First-principles data

Formula	Symmetry	Case	Theory	Remark	Result
rhombohedral InGaSbBi(112̄0) surface	R3m	4.5 Å thick	PET-OMat-S (machine-learned potential)	-	surface energy per unit area 0.25 J/m²
tetragonal Hf₃Si₂	P4/mbm	-	PBEsol	-	formation energy -0.87 eV/atom
trigonal ordered Cd₀.₅Zn₀.₅O	P3m1	Y replacing Zn (Y_Zn), 1/9 substitution	PBEsol	-	lattice parameter a 3.412 Å; lattice constant c 5.669 Å; avg. dopant–NN distance (4 neighbors) 2.154 Å; relative variation of the volume per atom 2.569 %
trigonal In₃Ga₂AlP₆	P3m1	-	PBE0	-	calculated widest gap in the density of states around E_F 2.318 eV; calculated energy gap between occupied and unoccupied states 2.318 eV
trigonal HfMoC	P31m	B replacing C (B_C) (site 1 of 2), 1/9 substitution	vdW-DF	doubtful: it includes the strain energy of another functional's geometry	ΔE_sub 0.61 eV
HfSSe	C2/m	sheet, 2 layers	PBE+D3(BJ)	-	electron affinity (EA) 5.17 eV
monoclinic In₄NPAs₂	Cm	-	PBE	-	shortest interatomic distance 2.198 Å
Cs2SnBrI5	I4mm	Sb substituting for Sn, 1 in 4	PBE0	doubtful	net spin magnetic moment per cell 0.995 μ_B